DFT results

| Crystal | Case | Theory | Remark | O 1s XPS binding energy shift (initial-state approximation) referenced to the mean of all O sites in the defect-free film [eV] | Initial-state O 1s core-level shift (CLS) from the same atom's binding energy in the pristine structure [eV] |
|---|---|---|---|---|---|
| InGaZnO4 quenched into the amorphous state at 270 K ps⁻¹ | O atom (bonded to 1 Ga and 2 Zn; 3.32 Å from the defect) at interstitial H (charge -1; as H on metal; nearest metals Zn at 1.6 Å, Zn at 1.8 Å, In at 2.7 Å, Zn at 3.2 Å and Zn at 3.6 Å) | r²SCAN | not checked against measurements; a learned potential made the glass; the structure isn't a minimum in HSE06; usually not the lowest form at this charge; without the cell's charged background, about 0.2 eV higher per unit of positive charge; with the core hole its sign may differ | -0.51 | 0.01 |